{"compound": "rutile SnO2, clean (110) surface", "system": "ordered monolayer of the thiol C6H6S (R-SH → RS* + H*, R = phenyl, H* on a surface anion), grafting density 4.66 molecules/nm², 2 per simulation cell", "method": "r²SCAN+rVV10 on rev-vdW-DF2 geometries", "remark": "this kind of calculation missed its lab check; sensitive to the slab's thickness; such changes were mostly too negative; may be far off, as the layer closes the slab's gap", "vacuum level shift ΔE_vac on coating, excluding band bending [eV]": -2.16}
{"compound": "ferroelectric orthorhombic hafnium(IV) oxide", "system": "Hf-site Co (Co_Hf)", "method": "HSE06", "remark": "less sure for a partly filled d or f shell; the host's gap may be too narrow; this method missed its lab check", "(-1/+2) defect level above the top of the valence band [eV]": 0.95, "(-1/+2) defect level below the bottom of the conduction band [eV]": 5.14, "(-2/-1) defect level above the top of the valence band [eV]": 2.03, "(-2/-1) defect level below the bottom of the conduction band [eV]": 4.06, "(-3/-2) defect level above the top of the valence band [eV]": 5.72, "(-3/-2) defect level below the bottom of the conduction band [eV]": 0.38}
{"compound": "tetragonal strontium titanium trioxide", "system": "Ti-site Mo (Mo_Ti), charge 0, spin 1, about C4h symmetry, nucleus: O with 2 Ti at 1.92 to 1.98 Å and 3 Sr at 2.75 to 2.77 Å, 4.37 Å from the atom with the most spin, mean of 8 alike", "method": "DD-PBE0 on HSE06 geometries", "remark": "some of the distortion may be the host's own", "a_iso(¹⁷O) [MHz]": -0.11, "anisotropic ¹⁷O hyperfine coupling constant b (A∥ = a + 2b) [MHz]": -0.19, "e²qQ/h for ¹⁷O [MHz]": -0.98, "Voronoi atomic spin population ρ [electrons]": 0.003}
{"compound": "initially clean Nb(110) after adsorption of 19.6 S atoms per nm²", "system": "surface area of 0.92 nm² per cell", "method": "r²SCAN+rVV10", "remark": "a rebuilt layer, which a real surface needn't reach; from a provisional projection", "pre-modification mean ICOHP of intact back bonds to Nb for lifted surface Nb coordinated by 4 added S [eV]": -2.14, "ICOHP averaged over the remaining back bonds to Nb after the modification step, for a lifted surface Nb bonded to 4 of the added S atoms [eV]": -0.97}